## Ca2Pd2Zn (C2/c)
DFT-r2SCAN results
volume per atom: 21.3 Å^3/atom

## AgNbO8P2 (C2/m)
DFT-r2SCAN results
remark: elastically unstable
calculated density: 3.59 g/cm³